Calculated properties

When Ga1 Ir1 Ti6 [Pm-3] is calculated with DFT-r2SCAN, the E_f is -0.5 eV atom⁻¹.